First-principles data

SevenNet-0 (machine-learned potential) gives the titanium vanadium lead oxide Ti$_5$VPb$_2$O (Cm, #8) a bulk modulus of 103 GPa.
MACE-MPA-0 (machine-learned potential) predicts that LiZnPO4 (I-4) has a bulk modulus of 63 GPa.